amorphous InGaZnO4, O atom (bonded to 1 In, 1 Ga and 2 Zn at 1.87 to 2.43 Å), defect-free, quenched sample 8; r2SCAN with semicore states (remark: such values missed their lab check; a learned potential made the glass); ¹⁷O quadrupolar coupling constant C_Q -3.33 MHz